We ran PBEsol on Hf2InAl [I-4m2, No. 119] and found that its cell volume per atom is 19.9 A^3/atom.
We ran LDA on Sc2WN4 [Fddd, No. 70] and found that its cell volume per atom is 12.4 A^3/atom.
When Zn3SnSe4 [I-42m, No. 121] is calculated with HSE06, the cell volume per atom is 26.5 A^3/atom.
When Mg3Rh3In [R-3m] is calculated with r2SCAN+SOC, the cell volume per atom is 17.1 A^3/atom.
We ran PBEsol on CdPbBi2 [I-42d, No. 122] and found that its cell volume per atom is 38.9 A^3/atom.
We ran PBEsol on In2Ga2PSb3 [Cm, No. 8] (at 3 gigapascals) and found that its cell volume per atom is 27.6 A^3/atom.
We ran SevenNet-0 (machine-learned potential) on LaNiCu2 [R-3m, No. 166] and found that its cell volume per atom is 18.1 A^3/atom.
We ran PBEsol+U on Mg2PbZnSe4 [I-42m, No. 121] and found that its cell volume per atom is 27.4 A^3/atom.
We ran HSE12s on HfTe [I4_1md, No. 109] and found that its cell volume per atom is 23.3 A^3/atom.
When SnSi5 [I-4m2, No. 119] (at 3 gigapascals) is calculated with GFN1-xTB (tight binding), the cell volume per atom is 22.6 A^3/atom.
When Ni3CuAl2 [P4/mmm, No. 123] is calculated with vdW-DF3-opt1, the cell volume per atom is 11.4 A^3/atom.
When Sc2Zn3Al [Cm, No. 8] is calculated with SG4, the cell volume per atom is 17.2 A^3/atom.